First-principles data

Within HSE, $\mathrm{Fe_{Si}}$ in 4H-silicon carbide (space group P6$_{3}$mc, hexagonal) (at the h site of Si, total magnetic moment 4 μ_B for q = 0 and 5 μ_B for q = -1) (remark: such values missed their lab check) is found to have an emission linewidth at 0 K for electron capture by the 0 charge state of 0.37 eV and a photoluminescence linewidth at 0 K for recombination of a valence-band hole with the defect in charge state -1 of 0.35 eV.